DFT results

CaAu₅ (F4̄3m, No. 216) by r2SCAN, from the optical spectrum → Drude plasma energy ħω_p 4.53 eV
LaCI (C2/m, No. 12) by r2SCAN, from the optical spectrum → Drude plasma energy ħω_p 2.23 eV
PrNi12B6 (Cmc21) by r2SCAN, from the optical spectrum → Drude plasma energy ħω_p 2.39 eV
Cs₂HgSbCl₆ (Fm3̄m, No. 225), wavelength: 633, thickness: 10 by r2SCAN+rVV10, from the optical spectrum → Drude plasma energy ħω_p 2.55 eV
Ta₃N₄ (I4̄m2, No. 119) by r2SCAN+rVV10, from the optical spectrum → Drude plasma energy ħω_p 4.15 eV
Cu₅Al₉TiS₂₀ (R3̄m, No. 166), wavelength: 555, thickness: 200 by r2SCAN, from the optical spectrum → Drude plasma energy ħω_p 2.23 eV
Zr3S4 (Cmmm) by r2SCAN, from the optical spectrum → Drude plasma energy ħω_p 5.10 eV
SrY₃Te₄ (P6₃mc, No. 186) by r2SCAN, from the optical spectrum → Drude plasma energy ħω_p 2.74 eV
Sm₄MgRh (F4̄3m, No. 216) by r2SCAN, from the optical spectrum → Drude plasma energy ħω_p 1.59 eV
Mn₂Si (P6₃/mmc, No. 194) by r2SCAN, from the optical spectrum → Drude plasma energy ħω_p 4.39 eV
ScInO (R3̄m, No. 166) by r2SCAN, from the optical spectrum → Drude plasma energy ħω_p 4.59 eV
TaSbN₂ (R3̄m, No. 166) by r2SCAN+rVV10, from the optical spectrum → Drude plasma energy ħω_p 6.05 eV
NbV₄B₆ (Cmmm, No. 65) by r2SCAN, from the optical spectrum → Drude plasma energy ħω_p 4.21 eV
LaAuIn₄ (Cmcm, No. 63) by r2SCAN, from the optical spectrum → Drude plasma energy ħω_p 4.25 eV
MnPtGa (F4̄3m, No. 216) by r2SCAN, from the optical spectrum → Drude plasma energy ħω_p 4.54 eV
Cu21OTe16 (Pm) by r2SCAN, from the optical spectrum → Drude plasma energy ħω_p 1.82 eV